Computed values

r²SCAN molecular dynamics predicts that one impact of a neutral 25 eV Ar atom on bare Cu(111) slab (perpendicular impact on a slab at 0 K, lateral offsets of 1.39 and 1.43 Å from two uppermost Cu atoms, depth positive below the highest host atom and negative above) (remark: one trajectory, not a mean) has an E_kin of the projectile at 36.6 fs of 2.75 eV, an E_kin of the projectile at 78.4 fs of 0.37 eV, an E_kin of the projectile at 111.6 fs of 1.02 eV, an E_kin of the projectile at 140.1 fs of 1.27 eV, an E_kin of the projectile at 168.5 fs of 1.34 eV and an E_kin of the projectile at 192.2 fs of 1.33 eV.
HSE06-D3(BJ)//r²SCAN+rVV10 predicts that the reaction N-H* + SnCl4 → N-SnCl3* + HCl on amorphous Si₂N₂O (1.7 NH₂/nm², 3.4 OH/nm², 3.4 NH/nm²) (in-plane cell area 1.18 nm²) (remark: not checked against measurements; its edge-sharing tetrahedra may be unusually reactive; one patch of a glass that a learned potential made; the slab has a lower form) has a reaction energy from the separated reactants to the separated products of -0.03 eV.